Calculated properties

crystal, case, method, remark, result
gaseous Zn(NH2)2, name: diamidozinc, ωB97M-V//ωB97X-D3(BJ), the ion is at best metastable, Zn 4s character of the excess-electron orbital in the relaxed anion 39 %; N 2p character of the excess-electron orbital in the relaxed anion 13 %; N 2s character of the excess-electron orbital in the relaxed anion 5 %; fraction of the relaxed anion's excess-electron orbital outside the occupied free-atom shells 40 %; root-mean-square radius of the excess electron's orbital at the optimized anion geometry 2.8 angstrom
gaseous ZnCl2(thf), name: dichloro(tetrahydrofuran)zinc, ωB97M-V//ωB97X-D3(BJ), -, Zn 4s character of the excess-electron orbital in the relaxed anion 56 %; Cl 3p character of the excess-electron orbital in the relaxed anion 20 %; fraction of the relaxed anion's excess-electron orbital outside the occupied free-atom shells 19 %; root-mean-square radius of the excess electron's orbital at the optimized anion geometry 2.1 angstrom
gaseous Zn(tBu), name: (tert-butyl)zinc, ωB97M-V//ωB97X-D3(BJ), -, Zn 4s character of the excess-electron orbital in the relaxed anion 36 %; C 2p character of the excess-electron orbital in the relaxed anion 31 %; H 1s character of the excess-electron orbital in the relaxed anion 8 %; C 2s character of the excess-electron orbital in the relaxed anion 6 %; fraction of the relaxed anion's excess-electron orbital outside the occupied free-atom shells 18 %; root-mean-square radius of the excess electron's orbital at the optimized anion geometry 2.5 angstrom
gaseous ZnFCl, name: chlorofluorozinc, ωB97M-V//ωB97X-D3(BJ), -, Zn 4s character of the excess-electron orbital in the relaxed anion 59 %; Cl 3p character of the excess-electron orbital in the relaxed anion 12 %; F 2p character of the excess-electron orbital in the relaxed anion 7 %; fraction of the relaxed anion's excess-electron orbital outside the occupied free-atom shells 19 %; root-mean-square radius of the excess electron's orbital at the optimized anion geometry 2.0 angstrom
gaseous ZnH(tBu), name: (tert-butyl)hydridozinc, ωB97M-V//ωB97X-D3(BJ), the ion is at best metastable, Zn 4s character of the excess-electron orbital in the relaxed anion 29 %; H 1s character of the excess-electron orbital in the relaxed anion 13 %; C 2p character of the excess-electron orbital in the relaxed anion 8 %; fraction of the relaxed anion's excess-electron orbital outside the occupied free-atom shells 46 %; root-mean-square radius of the excess electron's orbital at the optimized anion geometry 2.6 angstrom
gaseous ZnMe(CH2SiMe3), name: methyl(trimethylsilylmethyl)zinc, ωB97M-V//ωB97X-D3(BJ), more diffuse functions might bind the anion more; the ion is at best metastable, Zn 4s character of the excess-electron orbital in the relaxed anion 29 %; C 2p character of the excess-electron orbital in the relaxed anion 9 %; C 2s character of the excess-electron orbital in the relaxed anion 6 %; fraction of the relaxed anion's excess-electron orbital outside the occupied free-atom shells 51 %; root-mean-square radius of the excess electron's orbital at the optimized anion geometry 3.2 angstrom
gaseous ZnCl(NEt2), name: chloro(diethylamido)zinc, ωB97M-V//ωB97X-D3(BJ), -, Zn 4s character of the excess-electron orbital in the relaxed anion 52 %; Cl 3p character of the excess-electron orbital in the relaxed anion 9 %; N 2p character of the excess-electron orbital in the relaxed anion 9 %; fraction of the relaxed anion's excess-electron orbital outside the occupied free-atom shells 22 %; root-mean-square radius of the excess electron's orbital at the optimized anion geometry 2.1 angstrom
gaseous ZnCl(StBu), name: (tert-butanethiolato)chlorozinc, ωB97M-V//ωB97X-D3(BJ), -, Zn 4s character of the excess-electron orbital in the relaxed anion 50 %; S 3p character of the excess-electron orbital in the relaxed anion 14 %; Cl 3p character of the excess-electron orbital in the relaxed anion 8 %; fraction of the relaxed anion's excess-electron orbital outside the occupied free-atom shells 21 %; root-mean-square radius of the excess electron's orbital at the optimized anion geometry 2.2 angstrom
gaseous ZnH(OEt), name: ethoxohydridozinc, ωB97M-V//ωB97X-D3(BJ), the ion is at best metastable, Zn 4s character of the excess-electron orbital in the relaxed anion 37 %; H 1s character of the excess-electron orbital in the relaxed anion 19 %; O 2p character of the excess-electron orbital in the relaxed anion 6 %; fraction of the relaxed anion's excess-electron orbital outside the occupied free-atom shells 36 %; root-mean-square radius of the excess electron's orbital at the optimized anion geometry 2.2 angstrom
gaseous ZnClBr, name: bromochlorozinc, ωB97M-V//ωB97X-D3(BJ), -, Zn 4s character of the excess-electron orbital in the relaxed anion 55 %; Br 4p character of the excess-electron orbital in the relaxed anion 14 %; Cl 3p character of the excess-electron orbital in the relaxed anion 11 %; fraction of the relaxed anion's excess-electron orbital outside the occupied free-atom shells 16 %; root-mean-square radius of the excess electron's orbital at the optimized anion geometry 2.2 angstrom
gaseous Zn(SiMe3), name: (trimethylsilyl)zinc, ωB97M-V//ωB97X-D3(BJ), -, Zn 4s character of the excess-electron orbital in the relaxed anion 37 %; Si 3p character of the excess-electron orbital in the relaxed anion 24 %; Si 3s character of the excess-electron orbital in the relaxed anion 14 %; H 1s character of the excess-electron orbital in the relaxed anion 4 %; fraction of the relaxed anion's excess-electron orbital outside the occupied free-atom shells 18 %; root-mean-square radius of the excess electron's orbital at the optimized anion geometry 2.6 angstrom
gaseous ZnCl(OSiH3), name: chloro(siloxo)zinc, ωB97M-V//ωB97X-D3(BJ), -, Zn 4s character of the excess-electron orbital in the relaxed anion 59 %; Cl 3p character of the excess-electron orbital in the relaxed anion 12 %; O 2p character of the excess-electron orbital in the relaxed anion 5 %; fraction of the relaxed anion's excess-electron orbital outside the occupied free-atom shells 18 %; root-mean-square radius of the excess electron's orbital at the optimized anion geometry 2.0 angstrom
gaseous ZnHI, name: hydridoiodozinc, ωB97M-V//ωB97X-D3(BJ), -, Zn 4s character of the excess-electron orbital in the relaxed anion 40 %; H 1s character of the excess-electron orbital in the relaxed anion 21 %; I 5p character of the excess-electron orbital in the relaxed anion 11 %; fraction of the relaxed anion's excess-electron orbital outside the occupied free-atom shells 26 %; root-mean-square radius of the excess electron's orbital at the optimized anion geometry 2.2 angstrom
gaseous ZnHBr, name: bromohydridozinc, ωB97M-V//ωB97X-D3(BJ), -, Zn 4s character of the excess-electron orbital in the relaxed anion 41 %; H 1s character of the excess-electron orbital in the relaxed anion 21 %; Br 4p character of the excess-electron orbital in the relaxed anion 9 %; fraction of the relaxed anion's excess-electron orbital outside the occupied free-atom shells 27 %; root-mean-square radius of the excess electron's orbital at the optimized anion geometry 2.2 angstrom
gaseous ZnCl(Me-amd), "name: chloro(N,N'-dimethylacetamidinato)zinc", ωB97M-V//ωB97X-D3(BJ), -, Zn 4s character of the excess-electron orbital in the relaxed anion 53 %; Cl 3p character of the excess-electron orbital in the relaxed anion 8 %; N 2p character of the excess-electron orbital in the relaxed anion 8 %; fraction of the relaxed anion's excess-electron orbital outside the occupied free-atom shells 25 %; root-mean-square radius of the excess electron's orbital at the optimized anion geometry 2.2 angstrom
gaseous ZnMe(NCO), name: (isocyanato)(methyl)zinc, ωB97M-V//ωB97X-D3(BJ), -, Zn 4s character of the excess-electron orbital in the relaxed anion 47 %; C 2p character of the excess-electron orbital in the relaxed anion 13 %; C 2s character of the excess-electron orbital in the relaxed anion 5 %; fraction of the relaxed anion's excess-electron orbital outside the occupied free-atom shells 29 %; root-mean-square radius of the excess electron's orbital at the optimized anion geometry 2.3 angstrom